Computed values

At the ωB97M-V//ωB97X-D3(BJ) level, the gas-phase dissociation ZrCpCl⁺ → ZrCp + Cl⁺ (remark: not checked against measurements; a ground state's spin is unsure) shows an energy of dissociation at 0 K of 12.41 eV.

At the r²SCAN level, three-coordinated Si defect (2 × Si, 1 × O neighbors) near the interface of Si(001) with a SiO2/HfO2 stack, SiO2 next to the Si (0.5 Å into the Si from interface 4, the lower (001) face of Si against SiO2) (remark: one site in one model; one charge is only metastable; the same calculation in HSE06 failed its lab check) shows a +1/0 CTL with respect to the VBM of Si of -0.03 eV and a 0/-1 CTL with respect to the VBM of Si of 0.84 eV.

At the self-consistent HSE06 on r2SCAN+rVV10 geometries level, a shorted capacitor of wurtzite ZnO (0001) between Pt(111) electrodes (8 cation planes thick, fcc Pt strained to fit the film, abrupt single-domain model) (remark: the same calculation in HSE06 missed its lab check; carriers spilled into the film in r2SCAN+rVV10, so barriers and fields reflect a pinned band edge, not the interface; a hybrid is unreliable in the metal) shows an electron SBH at the interface on the tail side of the polarization vector of 0.47 eV, an electron Schottky barrier height with polarization pointing toward the interface of 1.22 eV, a p-type Schottky barrier with polarisation pointing away from the interface of 2.08 eV and a hole barrier Φ_h at the interface with positive bound polarization charge of 1.33 eV.

According to rev-vdW-DF2, the reaction Ru(PhEt)* + O* → Ru(cyclo[C(CHCH3)CHCHCHCHCH])* + OH* on Ru(10-11) (PhEt: ethylbenzene) (remark: this method missed its lab check; the barrier may be too low, as DFT didn't follow the whole path) has an E_act vs. separately adsorbed reactants of 1.22 eV.

According to rev-vdW-DF2, an ordered monolayer of the thiol C8H18S (R-SH → RS* + ½ H2, R = octyl) on bare Ir(111) substrate (4.49 molecules per nm², 2 per cell) (remark: this kind of calculation missed its lab check) has a monolayer thickness (top atom of the uncoated surface to top atom of the molecules, excluding H) of 10.1 Å.

At the RPBE//rev-vdW-DF2 level, the surface reaction SiBrN(CH3)2_ads → N(CH3)2_ads + SiBr_ads on tetragonal WSi2(112), Si termination shows a barrier height from the adsorbed reactant to the transition state of 0.04 eV.

According to PBEsol + Boltzmann transport, CuAuSn in I4/mmm (remark: the same calculation in r2SCAN missed its lab check) has an a-axis phonon-limited resistivity at 373 K of 11.0 μΩ cm, an electrical resistivity due to phonon scattering at 373 K, current along c of 18.7 μΩ cm and an average electrical resistivity over crystal directions at 373 K, phonon scattering only of 12.7 μΩ cm.

According to HSE06//r2SCAN+rVV10, initially bare monoclinic HfO2(-111), after replacing 3.1 O per nm² by 2 F each (1.31 nm² cell) has a vacuum potential energy step change from the unmodified surface, relative to the deep-slab potential of 0.59 eV.